Calculated properties

- Fe2HfF8 [I-42m], (110) surface, 10.4 Å film: PBEsol+U total magnetic moment per atom 0.73 Bohr magnetons per atom
- FeSi-type ruthenium monosilicide, Ta substitutional on Ru, 1-in-16 replacement: DFT (r2SCAN) length of lattice vector a 4.722 Å, average bond length at the dopant site (13 nearest neighbors) 2.734 Å, volumetric strain based on volume per atom 1.075 %
- BaSrAg₂Zn₂ [P3̄m1]: DFT (PBEsol) wavenumber of the lowest-lying optical phonon at the Brillouin zone centre (negative if imaginary) 62.85 1/cm
- CsHF [C2/m], neutral Cs-site vacancy, pure-element reservoirs, 24-atom supercell: DFT (LDA) (remark: doubtful: it includes the strain energy of another functional's geometry) E_f 4.74 eV
- sodium lanthanum titanate (NaLaTi₂O₆) [R3], neutral Ti-site vacancy (site 1 of 2), periodic cell with 40 atoms: DFT (r2SCAN) net magnetic moment of the simulation cell (spin only) 4 Bohr magnetons, largest local spin magnetic moment μ_spin 0.797 Bohr magnetons
- orthorhombic UB₂C, (0 0 1) facet, slab thickness = 12.2 Å: r2SCAN+D4 electronic density of states near the Fermi level (within about 0.2 eV) 0.996 states/eV per atom
- Sc3RhAl3Si2 [P-62m]: vdW-DF-cx (remark: doubtful: it includes the strain energy of another functional's geometry) ΔH_f -0.89 eV atom⁻¹
- Cs₂AsBr₅ [I4mm], neutral Br-site vacancy (site 1 of 2), pure-element reservoirs, 32-atom supercell: DFT (PBEsol) E_f 1.77 eV
- La2C2O [C2/c], (010) surface, 4.3 Å film: DFT (r2SCAN) theoretical band gap 0.00 eV
- NiAuSn₄ [P2₁/c]: rev-vdW-DF2 electronic density of states near the Fermi level (within about 0.4 eV) 0.434 states/eV per atom
- Fe₂CuAl₃, (110)-oriented film, thickness ~8 Å, Au replacing the outermost Cu atoms: DFT (r2SCAN) electronic density of states near the Fermi level (within about 0.2 eV) 0.424 states/eV per atom, spin polarization ratio near the Fermi energy -1.55 %, largest local spin magnetic moment μ_spin 2.609 Bohr magnetons
- Mg₄AlNbO₈ [F4̄3m], neutral Mg-site vacancy, periodic cell with 56 atoms: DFT (PBEsol) net magnetic moment of the simulation cell (spin only) 2 Bohr magnetons, largest local spin magnetic moment μ_spin 0.391 Bohr magnetons
- Ta₃W₃Mo₂ [Amm2], neutral Mo-site vacancy (next to 2 Mo, 4 Ta and 2 W), pure-element reservoirs, 32-atom supercell: DFT (r2SCAN) E_f 4.18 eV
- Au9AgIn2 [P4/mmm], neutral Ag-on-Au antisite (site 3 of 4), 24-atom cell, from the pure elements: DFT (r2SCAN) E_f -0.04 eV
- IrPtNi2Al4 [I4mm], (100) surface, 10.1 Å film: DFT (PBEsol) electronic density of states near the Fermi level (within about 0.2 eV) 0.402 states/eV per atom
- MnIr₃ [I4/mmm], neutral N interstitial, Ir-rich environment, 32 atoms per supercell: BEEF-vdW (remark: doubtful: it includes the strain energy of another functional's geometry) E_f 2.79 eV
- PdAu6Al [Fmmm]: hybrid DFT (HSE06) average volume per atom 16.8 Å³ per atom
- β-magnesium molybdate, Zr substitutional on Mo (site 1 of 2), 1-in-4 replacement: DFT (r2SCAN) net magnetic moment of the simulation cell (spin only) 2 Bohr magnetons, largest local spin magnetic moment μ_spin 0.707 Bohr magnetons
- La₄Ni₄Fe₃RuAl₈ [I4̄2m]: SevenNet-l3i5 (machine-learned potential) average volume per atom 17.6 Å³ per atom
- Sc₆AlN₇ [R3̄m], Ge substitutional on N (site 1 of 4), dopant: Ge, 4.76%: DFT (r2SCAN) (remark: doubtful: the moment doesn't fit the electron count, so bands are partly filled on this k-mesh) net magnetic moment of the simulation cell (spin only) 0.814 Bohr magnetons, largest local spin magnetic moment μ_spin 0.233 Bohr magnetons
- CaAlB₃O₇ [Cmme], neutral Al-site vacancy, pure-element reservoirs, 48-atom supercell: hybrid DFT (HSE06) (remark: doubtful: it includes the strain energy of another functional's geometry) E_f 12.98 eV
- SnPbCd₂Br₄I₄ [P1̄]: rVV10 (remark: doubtful: it relaxed to a cell whose proportions differ from the given one's by over 8%) average volume per atom 35.9 Å³ per atom
- NiCu₂AgAl [Pm]: MS-B86bl (remark: doubtful: it includes the strain energy of another functional's geometry) ΔH_f 0.07 eV atom⁻¹
- Hf₅Ru₄In [P4/mmm], (1 1 0) facet, slab thickness = 9.0 Å: SCAN+rVV10 theoretical band gap 0.00 eV